{"formula": "γ-titanium monohydride", "sg": "P42/mmc", "xc": "LDA", "density of states within about 0.2 eV of the Fermi level [states/eV per atom]": 0.590, "mean Fermi velocity [10⁵ m/s]": 2.527}
{"formula": "PbBi", "sg": "C2/m", "case": "-0.5% [100] uniaxial strain", "xc": "PET-OMAD-S (machine-learned potential)", "remark": "doubtful: it relaxed to a cell whose proportions differ from the given one's by over 8%", "volume [Å³ per atom]": 33}
{"formula": "stannite copper cadmium tin sulfide", "xc": "PBEsol", "remark": "without LO-TO splitting", "highest zone-center phonon frequency [cm⁻¹]": 338}
{"formula": "NiSbTe4", "sg": "P2/m", "case": "-1.6% [100] uniaxial strain", "xc": "PBE+D3(BJ)", "volume [Å³ per atom]": 26}
{"formula": "ordered Hf0.5Zr0.5O2", "case": "nanosheet", "xc": "WC", "calculated smallest direct gap [eV]": 4.500}
{"formula": "calcium titanate", "sg": "Pm-3m", "case": "in the unit cell of SrTiO3", "lab value": "CaTiO3 (perovskite, Pnma): shear modulus 104 GPa (isotropic aggregate)", "xc": "PBE", "shear modulus (Hill average) [GPa]": 93.49, "Young's modulus (Hill average) [GPa]": 230.5, "elastic constant C11 [GPa]": 270.9, "elastic constant C12 [GPa]": 80.42, "elastic constant C44 [GPa]": 92.35}
{"formula": "NiAs-type nickel bismuthide", "sg": "P63/mmc", "xc": "TPSS", "volume [Å³ per atom]": 19}
{"formula": "ordered Sc0.5Al0.5N", "sg": "P3m1", "xc": "PBEsol", "remark": "without LO-TO splitting", "highest zone-center phonon frequency [cm⁻¹]": 745}
{"formula": "magnesium metagermanate", "sg": "C2/m", "case": "biaxially strained by +1% in the (001) plane", "xc": "revPBE+D3(BJ)", "hole mass (harmonic mean over directions) [m_e]": 3.056}
{"formula": "Cd4SSe2Te", "sg": "P3m1", "case": "-0.5% biaxial strain in the (0001) plane", "xc": "PBE", "volume [Å³ per atom]": 30}
{"formula": "ordered HfSe0.75S1.25", "sg": "P3m1", "xc": "r2SCAN+rVV10+SOC", "remark": "doubtful: it includes the strain energy of another functional's geometry", "formation energy [eV per atom]": -1.7}
{"formula": "LiAg2Ge", "sg": "Fm-3m", "case": "on the lattice of LiAg2In", "xc": "MACE-MPA-0 (machine-learned potential)", "remark": "without LO-TO splitting", "highest zone-center phonon frequency [cm⁻¹]": 264}